DFT results

A substitutional Nb impurity at the Al site in monoclinic ScAl₇N₈ [#8] (an ordered alloy, on the 2a site with 4 N neighbours at a mean 1.91 Å) was studied in DFT-HSE06 (remark: a charge may not be stable), where its lowest stable charge state q equals -2 e.

A Mg interstitial in tetragonal InAlP₂ [#115] was studied in DD-RSH-CAM (remark: a further charge may be stable; a lower state may be missing; the guest may have taken a host atom's site; this method missed its lab check), where its lowest stable charge state q equals 0.00 e.

A substitutional Rh impurity at the Ga site in zinc-blende gallium(III) phosphide was studied in DD-RSH-CAM, where its lowest stable charge state q equals -2 e.

Within r2SCAN with HSE06 band edges, Ir on Ga's site in GaAl7N8 [Cm] (an ordered alloy) (remark: a charge may not be stable) is found to have a lowest stable charge state q of -3 e.